Calculated properties

transition-state theory on optB88-vdW//r2SCAN+rVV10 predicts that the reaction OH* + BuNH2 → C4H10N* + H2O (BuNH2 = butylamine) on amorphous Al2O3 with 7.2×10¹⁴ OH/cm² (1.11 nm² cell, gas at 10 Pa) (remark: r2SCAN+rVV10 missed its lab check on sticking probabilities; one patch of a glass that a learned potential made; the slab has a lower form) has a Arrhenius activation energy of the reaction from the adsorbed state (250 °C) of 1.55 eV, a log10 of the rate constant of the reaction from the adsorbed state in s⁻¹ (250 °C) of -2.1, a log10 of the reverse rate constant in s⁻¹ (250 °C) of 10.0 and a log10 of the reaction probability per collision (250 °C) of -4.8.
CCSD(T)//ωB97X-D3(BJ) predicts that gaseous MoOI2 (name: diiodooxomolybdenum) (remark: not checked against measurements; spin-contaminated) has a vertical ionization energy of 8.53 eV.
PBE0-D3(BJ)//ωB97X-D3(BJ) predicts that the gas-phase dissociation nHexNH2 → CH3CH2CH2CH2CH2 + CH2NH2 (parent molecule: hexylamine) (remark: not checked against measurements) has a bond dissociation energy at 0 K of 3.31 eV.
r2SCAN meta-GGA gives N-doped amorphous In-Ga-O (one N_O, In:Ga = 1:2) (at an O site originally bonded to Ga at 1.88 Å, Ga at 1.94 Å, Ga at 2.03 Å, Ga at 2.07 Å, Fermi level at the conduction band minimum, against ½N2 and ½O2) (remark: a learned potential made the glass; not checked against measurements, and a related check on crystals missed; a single hole may be bound too weakly; one site in one model) a formation energy (charge 0) of 5.14 eV.
r2SCAN meta-GGA predicts that ScRh3B (space group Pm-3m) (r2SCAN structure) has a mean Fermi velocity of 3.43 ×10⁵ m/s.
r2SCAN meta-GGA predicts that a Ga atom (bonded to 4 O; 2.67 Å from the defect) at an O vacancy (charge +2; the missing O was bonded to 2 Ga and 1 Zn; nearest metals Ga at 2.1 Å, Ga at 2.7 Å, Zn at 2.7 Å, Ga at 3.4 Å and Zn at 3.9 Å) in amorphous InGaZnO4 (cooled at 270 K/ps) (remark: not checked against measurements; a learned potential made the glass; without the cell's charged background, about 0.2 eV higher per unit of positive charge; with the core hole its sign may differ) has an initial-state Ga 1s binding-energy shift (relative to its element's mean in the defect-free film) of 0.38 eV and an initial-state Ga 1s binding-energy shift (relative to the same atom without the defect) of 0.61 eV.
r2SCAN meta-GGA predicts that an O vacancy holding two H in amorphous Ga-Zn oxide (Ga:Zn = 1:1) (remark: a learned potential made the glass; not checked against measurements; the RPA puts such levels lower in energy) has a standard deviation over sites of the transition level (+2/0) of 0.27 eV and a standard deviation over sites of the transition level (+2/0, after any downhill hop at each charge) of 0.18 eV.
r2SCAN+rVV10 gives MeCpH adsorbed on α-cristobalite SiO2(101) with 4.9 single silanols per nm² (coverage 0.61 per nm², intact) (remark: this method missed its lab check) an adsorption energy (negative if bound) of -0.66 eV.
r2SCAN+rVV10 predicts that Sc-doped wurtzite GaN with Sc on 50% of cation sites ((0001) film at -1% biaxial strain, one quasi-random Ga24Sc24N48 cell, uniform polarization reversal through the layered hexagonal structure) has a spontaneous polarization (half the charge switched along c) of 108.2 μC/cm², a mean travel of the anions relative to the cations of 1.118 Å and an effective charge of an anion over its travel of -3.04 e.
r2SCAN + T-matrix and Boltzmann transport predicts that tin incorporated on the magnesium sublattice in B1 magnesium oxide (charge +2, no free-carrier scattering) (remark: this method missed its lab check on dopants that give free carriers; the defect's scattering is probably a little low) has a threshold defect concentration (lowering the lattice thermal conductivity at 300 K by 10%) of 2.2e+19 cm⁻³ and a threshold defect concentration (lowering the lattice thermal conductivity at 300 K by 50%) of 3.3e+20 cm⁻³.
r2SCAN meta-GGA gives zinc incorporated on the lanthanum sublattice in A-lanthanum oxide (charge -1, atom: O with 1 Zn at 2.14 Å and 4 La at 2.32 to 3.22 Å, 2.1 Å from the defect) a Bader charge of O (ground state) of -1.36 e and a change in the Bader charge of O (from the perfect crystal) of 0.01 e.
transition-state theory on HSE06-D3(BJ)//r2SCAN+rVV10 predicts that the reaction [C4H9S]* + MoCl5 → Cl* + [C4H9S]MoCl4 at a full inhibitor layer of butanethiol (bound by BuSH + OH* → C4H9S* + H2O; 3.3 per nm²) on amorphous HfO2 with 6.7 OH per nm² (1.19 nm² cell, gas at 10 Pa) (remark: not checked against measurements; an unconfirmed saddle; in the adsorbed product the ligand only bridges to the surface; one patch of a glass that a learned potential made; the separated products may be too high; with estimated vibrations) has a log10 of the net rate per site in s⁻¹, ignoring competing reactions (250 °C) of 4.1, a log10 of the net rate per site in s⁻¹, ignoring competing reactions (400 °C) of 4.1 and a log10 of the net rate per site in s⁻¹, ignoring competing reactions (550 °C) of 4.0.
HSE06-D3(BJ)//r2SCAN+rVV10 predicts that the reaction N-H* + MoO2Cl2 → N-MoO2Cl* + HCl (first ligand exchange) on AlN (10-10) surface, NH2:Al = 1:1 and H:N = 1:1 in the top layer, NH2 on Al and H on N (0.93 nm² cell) (remark: not checked against measurements) has an adsorption energy before reaction (negative if bound) of -1.83 eV, a reaction energy (from the separated reactants to the separated products) of -0.43 eV, a reaction energy (from the separated reactants to the separated products, at the best site found) of -0.72 eV, a reaction energy (from the separated reactants to the adsorbed products, before desorption) of -1.78 eV and a desorption energy of the gaseous product of 1.35 eV.
RPBE+D4 predicts that Cu self-diffusion in bulk Cu (remark: the same calculation in r2SCAN missed its lab check) has an activation energy including any defect formation of 2.53 eV.
r2SCAN ΔSCF on r2SCAN+rVV10 geometries predicts that a surface Ta atom (bonded to 5 N, and to N of the adsorbate; 0.5 Å below the adsorbate-free surface's top heavy atom) beside reacted SiMe3(NMe2) (split into C3H9Si (on N) and C2H6N (on Ta)) on bare cubic TaN(100), distorted (coverage 0.65 per nm²) (remark: its lab check passed, but had no case like this; the thin slab distorts; the surface is metastable, as it has a lower form; the slab is probably too thin, so it may be 0.4 eV off; its calibration, in a metal, may not carry over; other products may be lower) has a core-level Ta 4f7/2 binding energy (from the Fermi level, calibrated to one measured line) of 23.88 eV.
DFT (PBEsol) gives La- and Nb-codoped o-HfO2 (Pca2₁), La at 6.25% and Nb at 6.25% of the cation sublattice (stress-free, one quasi-random Hf28La2Nb2O64 cell, uniform polarization reversal with the polar and spacer layers swapping roles) (remark: not checked against measurements) an energy of the reversed state relative to the start, with the dopants left in place of -2.5 meV per formula unit and a spontaneous polarization (half the charge switched along c) of 52.6 μC/cm².
r2SCAN ΔSCF gives carbon incorporated on the oxygen sublattice neighboring silicon incorporated on the gallium sublattice in β-gallium oxide (space group C2/m) (charge -1, on the O site with 4 Ga at 1.87 to 2.07 Å and the Ga site with 4 O at 1.84 to 1.87 Å, atom: C with 1 Si at 1.76 Å and 3 Ga at 1.95 to 2.00 Å, part of the defect) (remark: such values missed their lab check) an initial-state part of the C 1s shift (relative to interstitial C at charge +4) of -10.51 eV.
r2SCAN meta-GGA gives an In atom (bonded to 6 O at 2.12 to 2.33 Å) in amorphous In-Ga-Zn oxide (In:Ga:Zn = 10:1:1) (defect-free, quenched sample 3) (remark: such values missed their lab check, which had only other elements; a learned potential made the glass) a quadrupole coupling C_Q of ¹¹⁵In of 158 MHz and a field-gradient asymmetry η of 0.58.
rev-vdW-DF2 predicts that c-C(CH2CH3)CH2CH2CH2CH2/Co(0001) has a net Bader charge on the adsorbate of -0.22 e, a work function change on adsorption (one adsorbate per 0.85 nm²) of -1.01 eV and a highest harmonic wavenumber of the adsorbate of 3006 cm-1.
r2SCAN meta-GGA predicts that Cl substituting for Al at the NiAl(110)/Ta-terminated WC-type TaN(0001) coincidence interface (substituting on the most open Al site, one solute atom per 1.51 nm², matched at 13:20 surface cells, rotated by 16.1°, TaN strained by 1.5% and -0.6%) (remark: not checked against measurements; an idealized interface, with no sites tried inside the TaN) has a segregation energy from a substitutional site in bulk NiAl (negative if bound) of -1.72 eV.
optB88-vdW//rev-vdW-DF2 gives dissociation of adsorbed CoH into adsorbed Co and adsorbed H on Al/Co-terminated CoAl(110) (remark: the same calculation in rev-vdW-DF2 missed its lab check) an activation barrier from the adsorbed reactant of 0.03 eV.
PBEsol (partly with r2SCAN force constants) + T-matrix and Boltzmann transport predicts that B on Ge's site in diamond-cubic Ge (space group Fd-3m) (charge -1, no free-carrier scattering, 1e20 defects/cm³) (remark: the same calculation in r2SCAN missed its lab check on dopants that give free carriers; from a small supercell, whose images affect the defect strongly; the host's gap nearly or wholly closes in this functional) has a mean phonon-defect scattering rate (0.5 THz) of 0.013 ns⁻¹, a mean phonon-defect scattering rate (1 THz) of 0.25 ns⁻¹, a mean phonon-defect scattering rate (1.5 THz) of 2.3 ns⁻¹, a mean phonon-defect scattering rate (2 THz) of 17 ns⁻¹, a mean phonon-defect scattering rate (3 THz) of 60 ns⁻¹ and a mean phonon-defect scattering rate (4 THz) of 20 ns⁻¹.
scalar-relativistic ωB97M-V predicts that an isolated pair of neutral Sc and Cu atoms (lowest electronic state found, classical scattering by the repulsive part of the potential, by centre-of-mass energy) (remark: not checked against measurements) has a momentum-transfer cross section (at 100 eV) of 3.20 Å², a momentum-transfer cross section (at 300 eV) of 1.91 Å², a momentum-transfer cross section (at 1000 eV) of 1.02 Å² and a momentum-transfer cross section (at 3000 eV) of 0.519 Å².
ωB97M-V/SMD//B3LYP-D4 with 12 explicit outer waters predicts that [Cu(H2O)4]⁺(aq) + C3H6NO2⁻(aq) ⇌ [Cu(C3H6NO2)(H2O)](aq) + 3 H2O (ligand, in any protonation state: β-alaninate) (remark: this method missed its lab check; the method's mean absolute error on like measurements is 1.8 log units) has a log10 of the binding constant at 25 °C of 5.7 and a standard Gibbs energy of reaction at 25 °C of -32.7 kJ/mol.
PBE0-D3(BJ)//ωB97X-D3(BJ) gives the GeF2Br + Br channel of gas-phase GeF2Br2 dissociation (remark: not checked against measurements) a bond dissociation energy at 0 K of 3.23 eV.
PBEsol on r2SCAN geometries gives silver incorporated on the tungsten sublattice in tungsten mononitride (space group Pm-3m) (remark: not checked against measurements) a solution energy (against bulk Ag and bulk W) of 4.66 eV.
r2SCAN + transition-state theory with r2SCAN vibrations predicts that HfAl (space group Cmcm) (0.2 at.% excess Hf) (remark: this method missed its lab check on diffusion in compounds; a lower path may exist) has a Arrhenius activation energy at 300 °C of the net-transport (not tracer) diffusivity of whole formula units (along c) of 2.60 eV, a log10 of the net-transport (not tracer) diffusivity of whole formula units in cm²/s at 100 °C (along c) of -39.1, a log10 of the net-transport (not tracer) diffusivity of whole formula units in cm²/s at 300 °C (along c) of -26.6, a log10 of the net-transport (not tracer) diffusivity of whole formula units in cm²/s at 400 °C (along c) of -23.3, a prefactor of the net-transport (not tracer) diffusivity of whole formula units (along c) of 0.0002 cm²/s and an activation volume of the net-transport (not tracer) diffusivity of whole formula units (along c) of 0.63 atomic volumes.
DD-RSH-CAM predicts that substitutional lithium in cubic diamond (carbon) has a highest stable charge of 1 e and a lowest stable charge of -3 e.
PBEsol on rescaled r2SCAN geometries predicts that F at a vacancy trap on the Al sublattice of titanium aluminide (space group P4/mmm) (F next to 4 Ti, including the vacancy's formation, F taken from HF with release of H2, removed Al referred to the pure element) (remark: not checked against measurements; run without spin, though r2SCAN would give the crystal moments) has a solution energy (without zero-point energy) of 1.81 eV and a solution energy (with zero-point energy from r2SCAN) of 1.75 eV.
DFT (PBEsol) predicts that the Σ11 (441)/(-2-25)[1-10] asymmetric tilt grain boundary in bcc Mo (remark: the same calculation in r2SCAN missed its lab check) has a grain boundary energy of 2.133 J/m².
RPBE//rev-vdW-DF2 predicts that the reaction of RuO4 vapor with 4 equiv of CO gas yielding solid ruthenium and 4 equiv of CO2 gas (remark: this method missed its lab check, putting depositions too far uphill) has an electronic reaction energy of -8.78 eV, a reaction free energy with each gas at 1 bar (200 °C) of -7.51 eV, a reaction free energy with each gas at 1 bar (300 °C) of -7.30 eV and a reaction free energy with each gas at 1 bar (400 °C) of -7.09 eV.
r2SCAN+rVV10 gives tetragonal (P42/nmc) HfO2:Sc,F with Sc at a cation-site fraction of 6.25% and F at an anion-site fraction of 3.12% (stress-free, one quasi-random Hf30Sc2O62F2 cell) a density of 10.156 g/cm³ and an effective polar phonon frequency of 156 cm-1.